formula & space group & functional & B_0 [GPa] \\
\hline
Zr₃GeTe₃ & No. 214 & r2SCAN+rVV10 & 69 \\
La₃Co₂In₄ & No. 174 & DFT-r2SCAN & 62 \\